Within r²SCAN+rVV10, the etch step (*Si)2SiF2 + HF(g) → (*Si)SiF3 + *SiH (HF breaking the Si-Si back bond; once the site has reacted with 1 F2) on Si(100)-(2×1) slab fully F-capped at the dimers, one F per dimer atom (1.18 nm² cell) is found to have a Si-F distance of the newly formed bond in the product of 1.59 Å and a Si-H distance of the newly formed bond in the product of 1.49 Å.

Within r2SCAN, H_O in o-hafnium(IV) oxide [Pca2₁, orthorhombic] (on the 4a site with 4 Hf + 3 O neighbours at a mean 2.33 Å) (remark: this charge state isn't settled) is found to have a minimum H–Hf interatomic distance in charge state -3 of 1.95 Å and a magnitude of the H displacement from its lattice site for defect charge -3 of 1.46 Å.

Within RPBE//rev-vdW-DF2, Ti(N(CH3)2)2Cl adsorbed on Si-terminated C54-TiSi2(111) (remark: the same calculation in rev-vdW-DF2 missed its lab check; some starts fell apart, so it may be short-lived) is found to have a formation energy relative to Ti(s), CH₄(g), NH₃(g), HCl(g) and H₂(g) of 2.18 eV.

Within ωB97X-D3(BJ), gaseous IrS3 (name: iridium trisulfide) is found to have a Hirshfeld charge of the iridium atom of 0.14 e, a least positive Hirshfeld charge at a single S center of -0.06 e, a max. Hirshfeld charge on one S atom of -0.02 e, a Hirshfeld spin population on the Ir atom of 0.30, a lowest spin population on an individual sulfur atom from Hirshfeld analysis of -0.45 and a highest sulfur atomic spin population (Hirshfeld) of 0.57.